| Crystal | Theory | Remark | κ_AF at 100 K [W/m-K] | κ_AF at 150 K [W/m-K] | κ_AF at 200 K [W/m-K] | κ_AF at 250 K [W/m-K] | κ_AF at 400 K [W/m-K] | κ_AF at 500 K [W/m-K] |
|---|---|---|---|---|---|---|---|---|
| amorphous Sb53Se47 | r²SCAN+rVV10 | a learned potential made the glass; this method failed its lab check; its conductivities tend to be low | 0.161 | 0.171 | 0.174 | 0.176 | 0.178 | 0.179 |